First-principles data

Calculations on ScInO3 (R3c) (ε_biax = +1.5% in the (10-10) plane) with DFT (PBE) yield an electron effective mass m* of 0.39 m0. Calculations on Hf2ZrTiO8 (C222) (ε_biax = +2.4% in the (001) plane) with r2SCAN+D3(BJ) (remark: doubtful) yield an electron effective mass m* of 1.03 m0.